monoclinic Cs2CdI4 [P21/m], neutral I vacancy (V_I) (5-fold site), 28-atom cell by DD-r2SCANH (remark: doubtful) -> total magnetization of the cell 1 Bohr magnetons
V3B4 [Immm], (010) surface, 6.0 Å film by PBEsol+DMFT -> largest long-lived d-shell local moment in the paramagnetic state 0.893 Bohr magnetons, max. instantaneous d moment 2.076 Bohr magnetons, ratio of the quasiparticle effective mass to the band mass 1.601
CuInS2 [R3m], (11-20) surface, 3.9 Å film by r2SCAN+D4 -> conduction band minimum below the vacuum level 3.83 eV; vs observed: CuInS2 (chalcopyrite, I-42d): electron affinity = 4.04 eV
trigonal CuAuAg7 [P312] by r2SCAN -> B_0 113 GPa
La2Pd4As3Te [P-4m2], neutral As-on-Pd antisite (site 3 of 3), 30-atom cell, from the pure elements by PBEsol -> ΔE_f 1.63 eV
tetragonal Hf2Sb [I4/mmm], (001)-oriented surface, 4.7 Å film by r2SCAN+rVV10 -> density of states N(E) averaged over approximately E_F ± 0.2 eV 1.056 states/eV per atom
Ag, (311)-oriented surface, 7.3 Å film by PBEsol+D3(BJ) -> density of states N(E) averaged over approximately E_F ± 0.2 eV 0.269 states/eV per atom
V2CdBr6, neutral Br vacancy (Vac_Br) (next to 1 Cd and 2 V) in a sheet, 27-atom cell by HLE17 (remark: not the ground state; doubtful: the moment doesn't fit the electron count, so bands are partly filled on this k-mesh) -> total magnetization of the cell 18.22 Bohr magnetons, maximum local spin moment 2.860 Bohr magnetons
hexagonal SrPtZn [P-62m], (10-10)-oriented surface, 18.8 Å film by TASK -> density of states N(E) averaged over approximately E_F ± 0.2 eV 0.234 states/eV per atom
Ni5SiAs [P4/mmm], P substituting for As, 1 in 4 by r2SCAN -> unit-cell parameter a 3.588 Å, c lattice constant 6.205 Å, average nearest-neighbor distance at the 8-coordinate dopant site 2.262 Å, ΔV_atom/V_atom -1.395 %
MgCd2Cl6, neutral Cl vacancy (V_Cl) (next to 3 Cd) in a sheet, 27-atom cell by PBEsol -> total magnetization of the cell 1 Bohr magnetons, maximum local spin moment 0.124 Bohr magnetons
M-YTaO4, Ru-for-Ta substitution (Ru_Ta), 1 in 4 by r2SCAN (remark: doubtful) -> maximum local spin moment 1.627 Bohr magnetons
tetragonal ZrTiO4 [P-421m] by rigid-ion Morse (force field) -> volume 11.6 Å³/atom
CaBi [P4/mmm] by HISS -> density of states N(E) averaged over approximately E_F ± 0.4 eV 0.271 states/eV per atom
UV2O6 [P-31m], neutral O vacancy, 27-atom cell by HSE06 -> total magnetization of the cell 14 Bohr magnetons, maximum local spin moment 1.422 Bohr magnetons
tetragonal PdFeOTe [P4/nmm] by HSE06 -> calculated E_gap 0.00 eV